Crystal  Symmetry  Method  Remark  Maximum zone-center phonon frequency (no LO-TO splitting) [cm-1]
Ba2AuO2I  #166  DFT (LDA)  without LO-TO splitting  596
LaSc6GaN8  #12  PET-OMAD-S (machine-learned potential)  without LO-TO splitting  637